{"compound": "ordered Hf0.5Zr0.5IrW", "space_group": "Imm2, #44", "method": "DFT (LDA)", "remark": "doubtful: the cell and its end members may not have kept one structure", "HfZrW4–HfZrIr4 mixing energy (F-43m endmembers as reference) [meV per atom]": -68.17}
{"compound": "HfZrIrW3", "space_group": "R3m, #160", "method": "r2SCAN+D3(BJ)", "remark": "doubtful: the cell and its end members may not have kept one structure", "HfZrW4–HfZrIr4 mixing energy (F-43m endmembers as reference) [meV per atom]": -12.52}
{"compound": "HfZrIr3W", "space_group": "R3m, #160", "method": "r2SCAN+D3(BJ)", "remark": "doubtful: the cell and its end members may not have kept one structure", "HfZrW4–HfZrIr4 mixing energy (F-43m endmembers as reference) [meV per atom]": -113.6}